Simulation summary

Compound	System	Functional	Remark	Result
clean Cu(111)	reaction [CHO2]* + HfCp(NMe2)3 → NMe2* + [CHO2]Hf(C5H5)(NMe2)2* (HfCp(NMe2)3 = (cyclopentadienyl)tris(dimethylamido)hafnium) at a full inhibitor layer of HCOOH (bound by HCOOH → CHO2* + ½ H2; 6.7 per nm²), less one molecule per cell,, 1.48 nm² cell	rev-vdW-DF2//r2SCAN+rVV10	not checked against measurements	ΔEr for forming the adsorbed products from the non-interacting reactants -1.15 eV
the reaction SiClN(CH3)2* → SiN(CH3)2* + Cl* on Si-terminated tetragonal MoSi2(112)	-	RPBE//rev-vdW-DF2	not checked against measurements	reaction energy E_rxn, non-interacting separate adsorbates -0.19 eV
the reaction CCHCH2CCCHCHC* → CCH2CHC* + CCHCHC* on Ru(0001) precovered with 2.0 CN per nm²	1.02 nm² cell	r2SCAN+rVV10//rev-vdW-DF2	not checked against measurements; close to its periodic image, so may depend on the cell's size	reaction energy E_rxn, non-interacting separate adsorbates -0.54 eV
clean W(110)	reaction [S]* + Hf(OiPr)4 → OiPr* + [S]Hf(OiPr)3 (Hf(OiPr)4 = tetraisopropoxohafnium) at a full inhibitor layer of butanethiol (bound by BuSH → C4H9* + S* + ½ H2; 2.7 per nm²), less one molecule per cell,, 1.48 nm² cell	optB88-vdW//r2SCAN+rVV10	not checked against measurements	ΔE, separated reactants → separated products 3.46 eV
monoclinic ZrO₂(1̄11), hydroxylated (4.5 bridging OH per nm²)	reaction [C6H6N]* + MoCl5 → Cl* + [C6H6N]MoCl4 at a full inhibitor layer of aniline (bound by aniline + OH* → C6H6N* + H2O; 2.3 per nm²), less one molecule per cell,, 1.33 nm² cell	r2SCAN+rVV10	not checked against measurements; in the adsorbed product the ligand only bridges to the surface; other bonds change too	ΔEr for forming the adsorbed products from the non-interacting reactants -2.02 eV
surface reaction CH₂CCH_ads → CHCCH_ads + H_ads on single-crystal Mo(110)	-	RPBE//rev-vdW-DF2	not checked against measurements	reaction energy E_rxn, non-interacting separate adsorbates -0.17 eV
HI* + O* → OH* + I* on Al₃Ta (110), Al-terminated surface	-	RPBE//rev-vdW-DF2	not checked against measurements	reaction energy E_rxn, non-interacting separate adsorbates -1.48 eV
the reaction Ti(N(CH3)2)4* → Ti(CH3NCH2)(N(CH3)2)3* + H* on Si-terminated TiSi(210) (axes b < c < a)	-	rev-vdW-DF2	this method puts whole depositions too far uphill	reaction energy E_rxn, non-interacting separate adsorbates -0.03 eV
a-Al₂O₃ (7.2 OH/nm²)	reaction [C5H7O2]* + Mo(cht)(CO)3 → [C5H7O2]Mo(cht)(CO)2* + CO (Mo(cht)(CO)3 = tricarbonyl(cycloheptatriene)molybdenum) at a full inhibitor layer of acetylacetone (enol) (bound by Hacac + OH* → C5H7O2* + H2O; 3.6 per nm²), less one molecule per cell,, 1.11 nm² cell	ωB97M-V//r2SCAN+rVV10	not checked against measurements; one patch of a glass that a learned potential made; the slab has a lower form	ΔEr for forming the adsorbed products from the non-interacting reactants 0.17 eV; ΔE, separated reactants → separated products 0.52 eV
amorphous SiO2 with 4.1 F per nm²	reaction aniline → NHPh* + H* (by N-H scission, opening one of the surface's Si-O bonds), 1.45 nm² cell	optB88-vdW//r2SCAN+rVV10	not checked against measurements; one patch of a glass that a learned potential made; the slab has a lower form	ΔEr for forming the adsorbed products from the non-interacting reactants -0.43 eV
reaction SiCl₃CH₃* → SiCl₂CH₃* + Cl* on Ru/Si-terminated CsCl-type RuSi(110)	-	optB88-vdW//rev-vdW-DF2	not checked against measurements	reaction energy E_rxn, non-interacting separate adsorbates -0.75 eV
OSG (SiCOH) with one methyl group per three Si atoms (modeled as Si₃₀C₁₀O₅₅H₃₀)	reaction Si-O + H2O → Si-OH + H-O of one molecule with one Si-O bond, at one 1.64 Å bond picked for a low transition state, with the attacked Si bonded to 3 O and 1 C, and the leaving O to 2 Si at an angle of 124° to the bond	r2SCAN+rVV10	this method missed its lab check on reaction energies; the glass is a bond-switching model	reaction energy relative to the gas-phase molecule and the pristine glass (negative = exothermic) -0.35 eV
a-HfO₂ (6.7 OH/nm²)	reaction O-H* + Ru(EtCp)(dmpd) → O-Ru(dmpd)* + EtCpH (Ru(EtCp)(dmpd) = (2,4-dimethylpentadienyl)(ethylcyclopentadienyl)ruthenium), 1.19 nm² cell	r2SCAN+rVV10	not checked against measurements; one patch of a glass that a learned potential made	ΔEr for forming the adsorbed products from the non-interacting reactants -0.12 eV; ΔE, separated reactants → separated products 0.69 eV; byproduct desorption energy, E_des 0.80 eV
CCHCHCHC(ads) → CHCHC(ads) + CHC(ads) on Rh(211)	-	optB88-vdW//rev-vdW-DF2	not checked against measurements	reaction energy E_rxn, non-interacting separate adsorbates -0.01 eV
AlH₂F(a) → AlH₂(a) + F(a) on RhAl(110)-Al/Rh	-	optB88-vdW//rev-vdW-DF2	this method puts whole depositions too far uphill	reaction energy E_rxn, non-interacting separate adsorbates 1.08 eV
clean (100) surface of TiN	reaction [C6H6N]* + TiCl4 → Cl* + [C6H6N]TiCl3 at a full inhibitor layer of aniline (bound by aniline → C6H6N* + ½ H2; 4.5 per nm²), 1.78 nm² cell	rev-vdW-DF2//r2SCAN+rVV10	not checked against measurements	ΔE, separated reactants → separated products 0.18 eV
H/Si(100)-(2×1) at one H per dimer atom	reaction Si(nPr)(OMe)3 → Si(nPr)(OMe)2* + OMe* (opening one of the surface's Si-Si bonds; Si(nPr)(OMe)3 = trimethoxy(propyl)silane), 1.18 nm² cell	rev-vdW-DF2//r2SCAN+rVV10	not checked against measurements	ΔEr for forming the adsorbed products from the non-interacting reactants 0.01 eV
clean Si(001)-2×1, strained by −3.0% in its plane	reaction As (adatom) + Si (top layer) → As (top layer) + Si (adatom) (an adatom's exchange into the top layer), 2.22 nm² cell	RPBE//r2SCAN+rVV10	not checked against measurements; a bare dimer is flat rather than buckled in some state	reaction energy ΔE -0.06 eV
reaction Co(Cp)* + H* → Co* + CpH* on Co(0001)	-	r2SCAN+rVV10//rev-vdW-DF2	this method puts whole depositions too far uphill	reaction energy E_rxn, non-interacting separate adsorbates 0.71 eV
the reaction SiH2Cl2* → SiH2Cl* + Cl* on Si-terminated C54-TiSi2(111) precovered with 10.3 Cl per nm²	1.36 nm² cell	r2SCAN+rVV10//rev-vdW-DF2	not checked against measurements; the surface itself rearranges; the layer rearranges into a lower form than its reference; an adsorbed state may be short-lived; the layer has a lower arrangement that the search missed; may include a further rebuilding of the surface	reaction energy E_rxn, non-interacting separate adsorbates 0.10 eV
SiF₂_ads → SiF_ads + F_ads on silicon-terminated Mo₃Si(110)	-	RPBE//rev-vdW-DF2	not checked against measurements	reaction energy E_rxn, non-interacting separate adsorbates 0.13 eV
reaction AlH(Cp)* → AlH* + (Cp)* on Al-terminated θ-CuAl2(001)	-	RPBE//rev-vdW-DF2	this method puts whole depositions too far uphill	reaction energy E_rxn, non-interacting separate adsorbates 0.15 eV
clean (110) surface of GaP	reaction Mg (adatom) + Ga (top layer) → Mg (top layer) + Ga (adatom) (an adatom's exchange into the top layer), 1.25 nm² cell	ωB97M-V//r2SCAN+rVV10	not checked against measurements	reaction energy ΔE 0.23 eV; reaction energy to the product at the most stable site found -0.40 eV
a-Si₃N₄ slab terminated by NH₂ (4.3 nm⁻²) and NH (4.3 nm⁻²)	reaction N-H* + HfCl4 → N-HfCl3* + HCl at a full inhibitor layer of methanesulfonic acid (bound by MeSO3H + NH2* → CH3SO3* + NH3; 3.4 per nm²), less one molecule per cell,, 1.16 nm² cell	ωB97M-V//r2SCAN+rVV10	not checked against measurements; its edge-sharing tetrahedra may be unusually reactive; one patch of a glass that a learned potential made; the slab has a lower form	ΔEr for forming the adsorbed products from the non-interacting reactants -0.80 eV; ΔE, separated reactants → separated products -0.35 eV
H₂* + F* → HF* + H* on TaSi₂ (101̄2), Si-terminated surface	-	optB88-vdW//rev-vdW-DF2	not checked against measurements	reaction energy E_rxn, non-interacting separate adsorbates 0.79 eV
CH₃NCH_ads → CH₂NCH_ads + H_ads on silicon-terminated CoSi₂(111)	-	rev-vdW-DF2	not checked against measurements	reaction energy E_rxn, non-interacting separate adsorbates 0.69 eV
surface reaction Al(CH₃)(ads) + H(ads) → Al(ads) + CH₄(ads) on Ni(111)	-	RPBE//rev-vdW-DF2	this method puts whole depositions too far uphill	reaction energy E_rxn, non-interacting separate adsorbates 0.68 eV
surface reaction CCHCH₂CCCH₂CHC_ads → CCHCH₂CCCHCHC_ads + H_ads on single-crystal Ir(211)	-	RPBE//rev-vdW-DF2	not checked against measurements	reaction energy E_rxn, non-interacting separate adsorbates -0.76 eV
otherwise clean Si(001)-2×1, with one P atom just under the site	reaction PH2* → PH* + H* (decomposition of an adsorbed fragment; the group's H moves to a surface Si atom that is two bonds from its site, and its P atom bonds to a surface Si atom that is two bonds from its site) at the two atoms of one dimer (Si-PH2 and Si-H), 2.36 nm² cell	RPBE//r2SCAN+rVV10	not checked against measurements; a bare dimer is flat rather than buckled in some state	reaction energy ΔE -0.11 eV; reaction energy to the product at the most stable site found -0.74 eV
conversion of the ring species cyclo[CH(CH₂CH₃)CH₂CH₂CH₂CH₂]* to cyclo[C(CH₂CH₃)CH₂CH₂CH₂CH₂]* with release of H* onto Al/Ni-terminated NiAl(110)	-	r2SCAN+rVV10//rev-vdW-DF2	not checked against measurements	reaction energy E_rxn, non-interacting separate adsorbates 0.84 eV
Si0.5Ge0.5(100)-(2×1), with one H on each dimer atom	reaction Si2H6 → SiH2(SiH3)* + H* (opening one of the surface's Si-Ge bonds), 1.22 nm² cell	HSE06-D3(BJ)//r2SCAN+rVV10	not checked against measurements; one random arrangement of the alloy	ΔEr for forming the adsorbed products from the non-interacting reactants -0.55 eV
amorphous Zr₂Al₂O₇ network	reaction Zr-O + H2O → Zr-OH + H-O of one molecule with one Zr-O bond, lowest found in a search over such bonds	PBE0-D3(BJ) on r2SCAN+rVV10 geometries	the same calculation in r2SCAN+rVV10 missed its lab check on reaction energies; a learned potential made the glass; the search is unsure in glasses with a metal	reaction energy relative to the gas-phase molecule and the pristine glass (negative = exothermic) -0.87 eV